- clean MgO(100) surface, C atom (bonded to H and 2 O, and to O of the surface) of intact adsorbed HCOOH, θ = 0.71 nm⁻²: PBEsol ΔSCF on r²SCAN+rVV10 geometries (remark: at best metastable, as a reacted form is lower) E_B(C 1s) (adsorbate-free surface E_vac = 0, calibrated to one experimental line) 293.12 eV
- (101)-oriented α-cristobalite SiO2 with a single-silanol surface concentration of 4.9 × 10¹⁴ cm⁻², C atom (in C10H29N4Ta; bonded to N and 3 C) of reacted Ta(NtBu)(NMe2)3 (turned into C10H29N4Ta (with H2 from the slab, on O)), θ = 0.61 nm⁻²: r²SCAN ΔSCF on r²SCAN+rVV10 geometries (remark: its lab check passed, but had no case like this; other products may be lower) E_B(C 1s) (adsorbate-free surface E_vac = 0, calibrated to one experimental line) 291.65 eV
- bare Ru(0001) surface, C atom (bonded to 3 H and Si; one of 6 alike) of intact adsorbed SiMe3(NHSiMe3), θ = 0.99 nm⁻²: r²SCAN ΔSCF on r²SCAN+rVV10 geometries (remark: its lab check passed, but had no case like this; at best metastable, as a reacted form is lower; the hole is probably overscreened in this small cell; a charge-transfer final state, so the main line may lie higher) binding energy E_b of the carbon 1s level with respect to the Fermi energy after calibration to one experimental line 284.64 eV
- bare Cu(111) surface, C atom (in C2H6N; bonded to 3 H and N; one of 2 alike) of the adsorbed product of the step Ti(NMe2)4 → Ti(NMe2)3* + NMe2*, θ = 1.14 nm⁻²: RPBE ΔSCF on r²SCAN+rVV10 geometries (remark: its lab check passed, but had no case like this; the product may have lower forms) binding energy E_b of the carbon 1s level with respect to the Fermi energy after calibration to one experimental line 285.14 eV
- unpassivated silicon (100) in the p(2×2) tilted-dimer structure, C atom (bonded to O and Cr, and to Si of the surface) of intact adsorbed Cr(CO)6, θ = 0.85 nm⁻²: PBEsol ΔSCF on r²SCAN+rVV10 geometries (remark: its lab check passed, but had no case like this; less sure, as electrons probably drifted into a level that the hole pulls down) E_B(C 1s) (adsorbate-free surface E_vac = 0, calibrated to one experimental line) 290.73 eV
- Mo(110), with half a layer of O in threefold hollows (2×1), C atom (bonded to 3 H and N; one of 3 alike) of intact adsorbed NMe3, coverage 0.89 per nm²: r²SCAN ΔSCF on r²SCAN+rVV10 geometries (remark: its lab check passed, but had no case like this) binding energy E_b of the carbon 1s level with respect to the Fermi energy after calibration to one experimental line 285.50 eV
- bare C54-TiSi2(001), C atom (bonded to H, 2 C and Co; one of 5 alike) of intact adsorbed CoCp(CO)2, coverage 0.64 per nm²: RPBE ΔSCF on r²SCAN+rVV10 geometries (remark: its lab check passed, but had no case like this; the thin slab distorts; the surface is metastable, as it has a lower form; at best metastable, as a reacted form is lower; a bond of the surface opens) binding energy E_b of the carbon 1s level with respect to the Fermi energy after calibration to one experimental line 284.83 eV
- bare Rh(111) surface, C atom (bonded to 2 H and 2 C) of intact adsorbed EtCOOH, θ = 1.01 nm⁻²: PBEsol ΔSCF on r²SCAN+rVV10 geometries (remark: its lab check passed, but had no case like this; the hole is probably overscreened in this small cell; a charge-transfer final state, so the main line may lie higher) binding energy E_b of the carbon 1s level with respect to the Fermi energy after calibration to one experimental line 285.70 eV
- (2×2) phase of fcc-site O on Ir(111) at 1/4 ML coverage, C atom (bonded to 2 H, C and Ga; one of 3 alike) of intact adsorbed GaEt3, θ = 0.98 nm⁻²: RPBE ΔSCF on r²SCAN+rVV10 geometries (remark: its lab check passed, but had no case like this; at best metastable, as a reacted form is lower) binding energy E_b of the carbon 1s level with respect to the Fermi energy after calibration to one experimental line 282.89 eV
- a-Al2O3 (7.2 OH/nm²), C atom (bonded to 3 H and Al; one of 3 alike) of intact adsorbed AlMe3, θ = 0.90 nm⁻²: r²SCAN ΔSCF on r²SCAN+rVV10 geometries (remark: its lab check passed, but had no case like this; one small patch, and a learned potential made the glass; the surface is metastable, as it has a lower form; at best metastable, as a reacted form is lower; a bond of the surface opens) E_B(C 1s) (adsorbate-free surface E_vac = 0, calibrated to one experimental line) 287.87 eV
- bare Co(0001), C atom (in C2H5; bonded to 2 H and C, and to 3 Co of the surface) of reacted GaEt3 (split into C4H10Ga (on Co) and C2H5 (on Co)), coverage 1.19 per nm²: RPBE ΔSCF on r²SCAN+rVV10 geometries (remark: its lab check passed, but had no case like this; other products may be lower) binding energy E_b of the carbon 1s level with respect to the Fermi energy after calibration to one experimental line 284.03 eV
- bare (-111) surface of monoclinic HfO2, C atom (bonded to O and 2 C, and to O of the surface) of intact adsorbed acetylacetone (enol), θ = 0.76 nm⁻²: r²SCAN ΔSCF on r²SCAN+rVV10 geometries (remark: its lab check passed, but had no case like this; at best metastable, as a reacted form is lower) E_B(C 1s) (adsorbate-free surface E_vac = 0, calibrated to one experimental line) 293.43 eV